crystal & case & method & remark & electron-impact ionization rate coefficient (Maxwellian electrons, kT = 2 eV) [m³/s] & electron-impact ionization rate coefficient (Maxwellian electrons, kT = 3 eV) [m³/s] & electron-impact ionization rate coefficient (Maxwellian electrons, kT = 5 eV) [m³/s] & electron-impact ionization rate coefficient (Maxwellian electrons, kT = 10 eV) [m³/s] \\
\hline
gaseous AlBr2 & name: aluminium dibromide & binary-encounter-Bethe (BEB) theory on Hartree-Fock orbitals with an ωB97M-V threshold & not checked against measurements & 4.8e-16 & 3.5e-15 & 2e-14 & 9.3e-14 \\